First-principles data

Crystal	Symmetry	Case	Method	Remark	ΔH$_{f}$ [eV atom⁻¹]
As1 Nb1 Te4	-	2D sheet	PBEsol	-	-0.03
Ni2FeMo	P4/mmm	-	r2SCAN	doubtful: it includes the strain energy of another functional's geometry	-0.01
Mo1 N2 Zr1	R$\bar{3}$m	-	SevenNet-l3i5 (machine-learned potential)	-	-0.89
Al1 N4 Sc2 Y1	Cm	-	r2SCAN	-	-1.83
Cu3 Gd2 P4	Ibam	-	PBE+U	-	-0.69
V2SiN	P4/mmm	-	PET-OMat-S (machine-learned potential)	not the ground state	-0.08
Li4AgI5	R-3m	-	r2SCAN	doubtful: it includes the strain energy of another functional's geometry	-1.27
Ge3 Sn1	P$\bar{4}$m2	-	r2SCAN	-	0.05